Computed values

LDA run on 5-layer stack of BN in Ab Bc Ab Ba Cb stacking, site letters run upward through the stack, cations lowercase and anions uppercase (remark: not checked against measurements) finished: valence band edge referenced to the upper vacuum level = -6.137 eV, conduction band edge E_c relative to the vacuum level on the upper side = -2.150 eV
rev-vdW-DF2 with spin-orbit coupling run on bilayer of α-In2Se3 (fourfold side down) in AbBcA CbBaC stacking, site letters run upward through the stack, cations lowercase and anions uppercase (remark: not checked against measurements; rough, as the gap is nearly or fully closed; a layer's own planes slip at some shifts, so it may keep its form only by symmetry) finished: valence band maximum at 0.30 of the way from Γ to M relative to the upper vacuum level = -6.458 eV, proportion of the valence-band-edge state localised in layer 1 from the bottom = 0.00 %, proportion of the valence-band-edge state localised in layer 2 from the bottom = 100 %, E_C − E_vac,top at 0.04 of the Γ→K path = -6.440 eV, fraction of the CBM probability density in layer 1 from the bottom = 2 %, fraction of the CBM probability density in layer 2 from the bottom = 98 %
r²SCAN+rVV10 run on MoS2/WS2/MoS2 sandwich structure in the AbA/BcB/CbC configuration (bottom/middle/top), site order bottom to top, uppercase = anion, coherently strained layers (remark: not checked against measurements) finished: valence band maximum at the Γ point with respect to the top-surface vacuum level = -5.496 eV, proportion of the valence-band-edge state localised in layer 1 from the bottom = 16 %, proportion of the valence-band-edge state localised in layer 2 from the bottom = 66 %, proportion of the valence-band-edge state localised in layer 3 from the bottom = 18 %, vacuum-aligned CBM at K (top-side vacuum reference) = -4.441 eV, fraction of the CBM probability density in layer 1 from the bottom = 100 %
LDA run on 6-layer MoS2 with AbA BcB CaC AbA BcB CaC stacking, site letters run upward through the stack, cations lowercase and anions uppercase (remark: not checked against measurements) finished: valence band edge referenced to the upper vacuum level = -5.533 eV, conduction band edge E_c relative to the vacuum level on the upper side = -4.889 eV
LDA run on 5-layer stack of WS2 in AbA CaC AbA BcB CbC stacking, site letters run upward through the stack, cations lowercase and anions uppercase (remark: not checked against measurements) finished: valence band edge referenced to the upper vacuum level = -5.336 eV, conduction band edge E_c relative to the vacuum level on the upper side = -4.402 eV
LDA run on 5-layer stack of WSe2 in AbA BcB CaC AcA CbC stacking, site letters run upward through the stack, cations lowercase and anions uppercase (remark: not checked against measurements) finished: valence band edge referenced to the upper vacuum level = -5.142 eV, conduction band edge E_c relative to the vacuum level on the upper side = -4.192 eV